Simulation summary

formula; case; functional; remark; binding energy of occupied level 13, counted from the highest, with levels of like energy grouped [eV]; binding energy of occupied level 14, counted from the highest, with levels of like energy grouped [eV]; binding energy of occupied level 15, counted from the highest, with levels of like energy grouped [eV]; binding energy of occupied level 16, counted from the highest, with levels of like energy grouped [eV]; binding energy of occupied level 17, counted from the highest, with levels of like energy grouped [eV]; binding energy of occupied level 18, counted from the highest, with levels of like energy grouped [eV]
gaseous Ge(hmds)(OH); name: (bis(trimethylsilyl)amido)(hydroxo)germanium; G0W0@ωB97X-D3(BJ)//ωB97X-D3(BJ); -; 14.2; 14.4; 14.4; 14.9; 15.4; 16.3
gaseous SiH2(OiPr); name: dihydrido(isopropoxo)silicon; G0W0@ωB97X-D3(BJ)//ωB97X-D3(BJ); not checked against measurements; 15.7; 15.9; 16.0; 18.1; 19.9; 19.9